Q: What does r2SCAN+rVV10 give for a surface Ni atom (bonded to 5 Si, and to I of the adsorbate; level with the adsorbate-free surface's top heavy atom) beside intact adsorbed SiI4 on bare NiSi(010), in the setting Pnma, whose b is the shortest axis (coverage 0.89 per nm²) (remark: the thin slab distorts; the surface is metastable, as it has a lower form; partly dissociated, with a bond stretched by over 18%; at best metastable, as a reacted form is lower)?
A: The shortest Ni–Si bond length is 2.32 Å, the longest Ni–Si bond is 2.51 Å and the Ni(surface)-I(adsorbate) bond distance is 2.73 Å.